Simulation summary

Compound, Space group, System, Theory, Remark, Result
1T-Li2NiO2(0001) slab, -, 9.9 Å film, rigid-ion Morse (force field), -, surface energy 0.7 J/m2
Ag6Cu, Immm, -, DFT-PBEsol, -, calculated band gap 0.0 eV
NbCoCuIn(110) slab, F-43m, 8.7 Å film, DFT (r2SCAN), -, surface energy 1.8 J/m2
In2Ga3N5, Cm, -, DFT (r2SCAN), -, lattice constant a 5.753 Å; lattice constant b 3.322 Å; lattice constant c 13.82 Å
UIrSn, P-62m, "(10-10) surface, 6.3 Å film", hybrid DFT (HSE06), -, net moment 0.8 μB/atom
La3NiIn3Ge2(10-10) slab, P-62m, 12.9 Å film, DFT-PBEsol, -, work function 2.9 eV
Ta8CrCo15, R-3m, -, DFT-PBEsol, doubtful, largest spin moment on one atom 0.124 μB
TaMoSi, P-62m, -, r2SCAN-L, -, density of states within about 0.4 eV of the Fermi level 0.388 states/eV per atom
SnMoS2Se2, P1, "P incorporated on the S sublattice (P(S)) (site 1 of 4), 1 in 12", PET-OMat-S (machine-learned potential), doubtful: it includes the strain energy of another functional's geometry, substitution energy 0.4 eV
V15W, Cmmm, -, DFT-PBEsol, -, density of states within about 0.4 eV of the Fermi level 1.561 states/eV per atom
NiAs-type SnCu, -, "Pt incorporated on the Cu sublattice (Pt(Cu)), 1 in 16", DFT-PBEsol, -, substitution energy -1.1 eV
CoNiAs(110) slab, F-43m, 3.8 Å film, PET-OMat-S (machine-learned potential), -, surface energy 1.3 J/m2